Within PET-MAD-S 1.6 (machine-learned potential), the (110) surface of NbTaC2 (space group P4/mmm) (11.2 Å film) is found to have a surface energy of 1.47 J/m².
A (001)-oriented surface of B1 potassium fluoride (21.3 Å film) was studied in PBE+D4 (remark: doubtful: it includes the strain energy of another functional's geometry), where its surface energy equals 0.22 J/m².